Calculated properties

According to N12-SX, Ag₂ClBr (space group Fmm2) has a calculated band gap of 2.48 eV.

At the HSE06 level, MoLaN₃ (space group P2₁/m) shows a calculated band gap of 2.37 eV.

According to r2SCAN, RuCo4Al5 (space group Cmmm) has a calculated band gap of 0.00 eV.

At the PBEsol level, Co2Zr2TiGe4 (space group Cm) shows a calculated band gap of 0.00 eV.